monoclinic ordered AlSe₀.₂₅S₀.₇₅ (Cm) was studied in r²SCAN+D3(BJ), where its hole effective mass m_h* harmonically averaged over directions equals 0.573 m_e.